Calculated properties

Calculations on trigonal SnCd₅S₄Se₂ [P3̄m1, no. 164] with SCAN+rVV10 (remark: doubtful: it includes the strain energy of another functional's geometry) yield an energy of formation of -0.6 eV per atom. With PET-OMAD-S (machine-learned potential), we obtain for orthorhombic In₆PAs₅ [C222, no. 21] an energy of formation of -0.2 eV per atom. With PET-OMAD-S (machine-learned potential), we obtain for orthorhombic Zn₇S₆Te [Imm2, no. 44] an energy of formation of -0.7 eV per atom. With RPA@r²SCAN, we obtain for cubic titanium orthosilicate [F4̄3m, no. 216] an energy of formation of -3.0 eV per atom. Calculations on monoclinic Si₂C₃ [C2/m, no. 12] with HSE06 hybrid DFT yield an energy of formation of 0.6 eV per atom. Calculations on rhombohedral KFrI₂ [R3̄m, no. 166] with DFT (PBEsol) yield an energy of formation of -1.6 eV per atom. With PET-OMAD-S+D3(BJ) (machine-learned potential), we obtain for Cd2Zn3STe4 [R3m] an energy of formation of -0.3 eV per atom. With RPA@r²SCAN, we obtain for tetragonal Sn₃Si₅ [I4̄2m, no. 121] an energy of formation of 0.1 eV per atom. Calculations on monoclinic Sr₂N₂Cl [C2/c, no. 15] with r²SCAN+D3(BJ)-ATM yield an energy of formation of -1.4 eV per atom. With r2SCAN meta-GGA, we obtain for TaV4CN4 [P3m1] an energy of formation of -1.1 eV per atom. With DFT-LDA, we obtain for orthorhombic NiPtRu₂ [Cmmm, no. 65] an energy of formation of 0.2 eV per atom. With r2SCAN meta-GGA, we obtain for BaSrNF [R3m] an energy of formation of -2.0 eV per atom. With HSE06 hybrid DFT, we obtain for trigonal ZrGeC₂ [P3m1, no. 156] (remark: doubtful: it includes the strain energy of another functional's geometry) an energy of formation of 0.2 eV per atom. Calculations on rhombohedral Ba₂NF [R3̄m, no. 166] with PET-MAD-S 1.6 (machine-learned potential) yield an energy of formation of -2.0 eV per atom. Calculations on tetragonal Ti₂Ge [I4/mcm, no. 140] with DFT (PBEsol) yield an energy of formation of -0.6 eV per atom. Calculations on chalcopyrite magnesium silicon nitride with DFT-LDA yield an energy of formation of -1.5 eV per atom. Calculations on InGa3P3Sb [P3m1] with SevenNet-0 (machine-learned potential) yield an energy of formation of -0.3 eV per atom. With DFT-LDA, we obtain for orthorhombic SnBePbTe₃ [Imm2, no. 44] (remark: doubtful: it includes the strain energy of another functional's geometry) an energy of formation of -0.1 eV per atom. With SCAN+rVV10, we obtain for hexagonal AlNbZrC [P6₃mc, no. 186] (remark: doubtful: it includes the strain energy of another functional's geometry) an energy of formation of -0.7 eV per atom. Calculations on trigonal Al₂Mg₂Se₃Te₂ [P3̄m1, no. 164] with vdW-DF3-opt2 yield an energy of formation of -0.9 eV per atom. With mBEEF, we obtain for monoclinic TiZr₃Se₂Te₆ [P2/m, no. 10] (remark: doubtful: it includes the strain energy of another functional's geometry) an energy of formation of -1.0 eV per atom. Calculations on hexagonal SnCdBa [P6₃/mmc, no. 194] with DFT-LDA (remark: doubtful: it includes the strain energy of another functional's geometry) yield an energy of formation of -0.6 eV per atom. Calculations on tetragonal Sn₂MoNb₅ [P4̄m2, no. 115] with HSE06 hybrid DFT (remark: doubtful: it includes the strain energy of another functional's geometry) yield an energy of formation of -0.3 eV per atom. Calculations on rhombohedral Zn₂KBO₃Cl₂ [R32, no. 155] with SevenNet-l3i5+D3(BJ) (machine-learned potential) yield an energy of formation of -1.9 eV per atom. Calculations on HfVB4 [Pmma] (2 + 2 superlattice) with HSE06 hybrid DFT (remark: doubtful: it includes the strain energy of another functional's geometry) yield an energy of formation of -0.8 eV per atom. With r²SCAN+rVV10, we obtain for tetragonal Pb₂La [I4₁/amd, no. 141] an energy of formation of -0.5 eV per atom. In the lab, Pb2La (phase not stated) shows a formation enthalpy of -180.8 kJ/mol (direct isoperibol calorimetry). Calculations on tetragonal Al₄Ti₅La [P4/mmm, no. 123] with HSE06 hybrid DFT (remark: doubtful: it includes the strain energy of another functional's geometry) yield an energy of formation of -0.1 eV per atom. Calculations on orthorhombic CuPd₄La [Cmmm, no. 65] with HSE06 hybrid DFT yield an energy of formation of -0.7 eV per atom. With RPA@PBEsol, we obtain for orthorhombic IrCoRuW [Pmmm, no. 47] (remark: doubtful: it includes the strain energy of another functional's geometry) an energy of formation of -0.1 eV per atom. With rVV10+SOC, we obtain for cubic PbSn₃Te₄ [Pm3̄m, no. 221] an energy of formation of -0.3 eV per atom. Calculations on trigonal Sn₂Ag₂LaSr [P3̄m1, no. 164] with DFT (PBEsol) yield an energy of formation of -0.6 eV per atom. Calculations on orthorhombic MoGeSi [Fdd2, no. 43] with vdW-DF-C09 (remark: doubtful: it includes the strain energy of another functional's geometry) yield an energy of formation of -0.2 eV per atom.